Computed values

Al0.25Ga0.75As/GaAs(001) with the Al0.25Ga0.75As coherently strained to the substrate, Al atom (bonded to 1 Ga at 2.41 Å and 3 As at 2.46 Å; bonded to the added Ga; 3.5 Å into the Al0.25Ga0.75As from the interface) at Ga on As's site (charge -1; spin moment 1 μB; 4.9 Å into the Al0.25Ga0.75As from the interface) in a stack by PBEsol ΔSCF on HSE06 geometries (remark: atoms' shifts narrowly missed their lab check; one small model of the interface; the alloy is an ordered stand-in; not converged with the cell's size; the frozen core made Al's shifts 12% off in test molecules) => Al 2p core-level shift in the initial-state approximation, with respect to the same atom in the absence of the defect -0.86 eV, Al 2p chemical shift due to final-state effects, relative to the same atom in the defect-free system -0.05 eV
amorphous Al2O3 on amorphous InGaZnO4, Al atom (bonded to 4 O at 1.76 to 1.83 Å; 2.7 Å from the defect's centre; 1.7 Å into the amorphous Al2O3 from the interface) at an O vacancy with added N (charge +4; spin moment 1 μB; 0.4 Å into the amorphous Al2O3 from the interface) in a stack by PBEsol ΔSCF on HSE06 geometries (remark: atoms' shifts narrowly missed their lab check; one small model of the interface; includes a wider rearrangement of the stack; an unsure alignment; atoms move off their sites; the passivant doesn't stay bonded at the defect; the frozen core made Al's shifts 12% off in test molecules) => Al 2p core-level shift in the initial-state approximation, with respect to the same atom in the absence of the defect 1.88 eV, Al 2p chemical shift due to final-state effects, relative to the same atom in the defect-free system -0.10 eV